Calculated properties

Task: estimate the r2SCAN meta-GGA result for SrMg5Ir2 (#71).
Answer: calculated Eg (with SOC) 0.00 eV

Q: What does r2SCAN meta-GGA give for CaAu5Ga (#119)?
A: The calculated Eg (with SOC) is 0.00 eV.